Computed values

W4AlC (I422)
functional: MACE-MPA-0 (machine-learned potential)
remark: doubtful: the cell and its end members may not have kept one structure
energy of mixing from W2Al and W2C in the I4/mcm structure: 218.6 meV/atom